DFT results

Formula & Case & Theory & Remark & Result \\
\hline
amorphous In-Ga-O with In:Ga = 1:5 & O atom (bonded to 1 In and 2 Ga; 3.73 Å from the defect) at interstitial H (charge -1; as a hydroxyl; nearest metals Ga at 2.5 Å, Ga at 2.6 Å, Ga at 2.8 Å, Ga at 3.0 Å and Ga at 3.2 Å) & LAK on r2SCAN geometries & such values missed their lab check; a learned potential made the glass; metals trap two of the electrons, and in HSE06 such forms are almost never as stable as charge +1; includes a lasting rearrangement of the glass & ¹⁷O quadrupole coupling constant (C_Q) 4.37 MHz \\
amorphous In-Ga-Zn-O (In:Ga:Zn = 1:1:2) & O atom (bonded to 1 In, 1 Ga and 2 Zn; 3.15 Å from the defect) at interstitial H (charge -1; as H on metal; nearest metals Zn at 1.8 Å, Zn at 1.8 Å, Zn at 2.5 Å, Zn at 2.7 Å and In at 3.0 Å) & r2SCAN meta-GGA & such values missed their lab check; a learned potential made the glass; usually not the lowest form at this charge & ¹⁷O quadrupole coupling constant (C_Q) 1.67 MHz; EFG tensor asymmetry 0.86 \\
amorphous In-Ga-Zn oxide (In:Ga:Zn = 1:4:1) & O atom (bonded to 1 In and 2 Ga at 1.90 to 2.18 Å), defect-free, quenched sample 5 & r2SCAN meta-GGA & such values missed their lab check; a learned potential made the glass & ¹⁷O quadrupole coupling constant (C_Q) 4.40 MHz; EFG tensor asymmetry 0.81 \\
amorphous In-Ga-Zn-O (In:Ga:Zn = 3:2:1) & O atom (bonded to 2 In and 1 Ga; 3.37 Å from the defect) at an O vacancy holding two H (charge 0; as two H on metals; the missing O was bonded to 1 In, 1 Ga and 1 Zn; nearest metals Ga at 1.8 Å, Zn at 1.9 Å, In at 2.2 Å, Ga at 3.2 Å and Ga at 3.5 Å) & r2SCAN meta-GGA & such values missed their lab check; a learned potential made the glass & ¹⁷O quadrupole coupling constant (C_Q) 4.65 MHz; EFG tensor asymmetry 0.32 \\